DFT results

TASK gives KSrAs (P4/nmm) a m_h* (harmonic average over directions) of 1.223 m0 and a median of the optical transition energies of 5.473 eV.